Calculated properties

Compound, Space group, Theory, Modulus of rigidity (G) [GPa], Modulus of elasticity in tension [GPa]
GeBO2, C2, r²SCAN, 25, 64
Mn3Be, Fm-3m, r²SCAN, 60, 147
BaLaMn2O5, P4/nmm, r2SCAN+U, 67, 171
3R-niobium disulfide, -, r2SCAN+rVV10, 31, 78